When a C atom (in C6H5S; bonded to H and 2 C, and to Mo of the surface; C-C 1.43 to 1.44 Å, C-surface Mo 2.55 Å; one of 2 alike) of reacted PhSH (split into C6H5S (on Mo) and H (on Mo)) on uncovered (110) face of molybdenum (coverage = 0.89/nm2) is calculated with PBEsol ΔSCF on r²SCAN+rVV10 geometries (remark: its lab check passed, but had no case like this; other products may be lower), the EB(C 1s) (EF = 0, calibrated to one experimental line) is 284.75 eV.
When a C atom (in C11H24N3Zr; bonded to 3 H and N; C-N 1.44 Å; one of 2 alike) of reacted ZrCp(NMe2)3 (turned into C11H24N3Zr (with H from the slab, on O)) on amorphous SiO₂ surface with OH at an areal density of 4.1 nm⁻² (coverage = 0.69/nm2) is calculated with HSE06 ΔSCF on r²SCAN+rVV10 geometries (remark: its lab check passed, but had no case like this; one small patch, and a learned potential made the glass; the surface is metastable, as it has a lower form; other products may be lower), the C 1s binding energy (referenced to the vacuum level of the adsorbate-free surface, calibrated to one measured line) is 290.40 eV.